| formula | case | theory | remark | result |
|---|---|---|---|---|
| a free-standing (011) film of 5 cation layers cut from polar orthorhombic (Pca21) ZrO2 | polar axis c, bare | r2SCAN+rVV10 | not checked against measurements; it may have no barrier to the lower form; only metastable; the k-mesh can miss a band edge | electron affinity (from the bulk band edge, polarization's positive face) 1.16 eV; electron affinity (from the bulk band edge, polarization's negative face) 2.47 eV |
| a free-standing (011) film of 8 cation layers cut from polar orthorhombic (Pca21) HfO2 | polar axis c, 1×2 cell, with 1 × (OH⁻ added on the positive face and H⁺ added on the negative face) per 74 Å² cell | r2SCAN+rVV10 | not checked against measurements; sensitive to the arrangement of H; the k-mesh can miss a band edge | electron affinity (from the bulk band edge, polarization's positive face) 1.42 eV; electron affinity (from the bulk band edge, polarization's negative face) 1.93 eV |
| free-standing (110) slab of polar orthorhombic (Pca21) Hf₀.₅Zr₀.₅O₂ with 8 cation layers | polar axis c, Hf and Zr in alternate planes, with 3 H2O taken up on each face per 37 Å² cell | one-shot HSE06 on r2SCAN+rVV10 orbitals and geometries | not checked against measurements; sensitive to the arrangement of H; the k-mesh can miss a band edge | electron affinity (from the bulk band edge, mean of both faces) 0.78 eV |